First-principles data

Q: What does rev-vdW-DF2 give for a layer of atomic H on the ferromagnetic Co(0001) surface (14.7 hydrogen atoms per square nanometer) (remark: this method missed its lab check on pure metals)?
A: The mean adsorption energy per H atom (H taken from gaseous ½ H2, negative if exothermic) is -0.49 eV.

Q: What does r²SCAN+rVV10 on rescaled rev-vdW-DF2 geometries give for a layer of atomic H on the Si/Ti-terminated C54-TiSi2(131) surface (axes a < b < c, 9.5 H atoms/nm²) (remark: the same calculation in rev-vdW-DF2 missed its lab check on pure metals)?
A: The mean adsorption energy per H atom (H taken from gaseous ½ H2, negative if exothermic) is -0.24 eV.